Computed values

Rb2LaAgI6 [P-3m1, trigonal]; DFT-HSE06; volume: 46.0 Å3/atom